Calculated properties

formula, space group, system, theory, remark, result
Al3N2Sb, Immm, -, DFT-r2SCAN, -, density of electronic states g(E) within roughly 0.2 eV on either side of the Fermi level 0.198 states/eV per atom
LaB6, Pm-3m, -, rSCAN, -, density of electronic states g(E) within roughly 0.2 eV on either side of the Fermi level 0.124 states/eV per atom
YRuAu, Imma, -, DFT-PBEsol, -, density of electronic states g(E) within roughly 0.2 eV on either side of the Fermi level 0.812 states/eV per atom
Mo4WAl, C2/m, -2% isotropic strain within the (001) plane, DFT-HSE06, -, density of electronic states g(E) within roughly 0.2 eV on either side of the Fermi level 0.384 states/eV per atom; E_strained − E_unstrained 19.38 meV per atom; ⟨σ∥⟩ (tension positive) -10.39 GPa
Fe2Co, P-3m1, +1.2% isotropic strain within the (0001) plane, DFT-PBEsol, -, density of electronic states g(E) within roughly 0.2 eV on either side of the Fermi level 0.685 states/eV per atom; mean Fermi speed 3.987 10⁵ m/s; spin polarisation near the Fermi level -46.48 %; largest atomic spin magnetic moment 2.522 Bohr magnetons; MCA energy (positive for easy-axis anisotropy) 0.061 meV per atom; magnetocrystalline anisotropy energy density (positive for an easy axis) 0.875 MJ/m³
V2TiSi2C5, P3m1, -, DFT (LDA), "doubtful: the average over energy may be far from the value at the Fermi level itself, and can even change the other way", density of electronic states g(E) within roughly 0.2 eV on either side of the Fermi level 0.475 states/eV per atom
VPbO2, R-3m, -, BLYP, -, density of electronic states g(E) within roughly 0.2 eV on either side of the Fermi level 0.993 states/eV per atom; mean Fermi speed 2.059 10⁵ m/s; spin polarisation near the Fermi level 91.52 %; largest atomic spin magnetic moment 1.672 Bohr magnetons
LuNiPb, P63mc, -, DFT-r2SCAN, -, density of electronic states g(E) within roughly 0.2 eV on either side of the Fermi level 0.706 states/eV per atom
Pt2Al3, P-3m1, +2% axial strain in the [11-20] direction, DFT-r2SCAN, -, "density of electronic states g(E) within roughly 0.2 eV on either side of the Fermi level 0.168 states/eV per atom; E_strained − E_unstrained 4.082 meV per atom; σ (uniaxial, tension positive) 4.150 GPa"
Cr3Fe, Cmcm, -1.6% isotropic strain within the (001) plane, MVS, "doubtful: the cells may be in different spin or electronic states, so their differences needn't come from the stated change", density of electronic states g(E) within roughly 0.2 eV on either side of the Fermi level 0.671 states/eV per atom
IrGa2, C2/m, -, DFT (LDA), -, density of electronic states g(E) within roughly 0.2 eV on either side of the Fermi level 0.252 states/eV per atom
Sn2C3, Imm2, -, r2SCAN+rVV10, -, density of electronic states g(E) within roughly 0.2 eV on either side of the Fermi level 0.218 states/eV per atom
Y2Au3Si, Pmm2, +0.5% isotropic strain within the (100) plane, MS-PBEl, -, density of electronic states g(E) within roughly 0.2 eV on either side of the Fermi level 0.420 states/eV per atom
FeIn4, Im-3m, -, MS-B86bl, doubtful, density of electronic states g(E) within roughly 0.2 eV on either side of the Fermi level 0.352 states/eV per atom
TaFeNi2, P4/mmm, -, DFT-r2SCAN, -, density of electronic states g(E) within roughly 0.2 eV on either side of the Fermi level 0.465 states/eV per atom; mean Fermi speed 2.513 10⁵ m/s; spin polarisation near the Fermi level -89.92 %; largest atomic spin magnetic moment 1.513 Bohr magnetons
TiIn2AlO6, R3, -1% isotropic strain within the (0001) plane, LAK, -, density of electronic states g(E) within roughly 0.2 eV on either side of the Fermi level 0.454 states/eV per atom; spin polarisation near the Fermi level 96.09 %; largest atomic spin magnetic moment 0.831 Bohr magnetons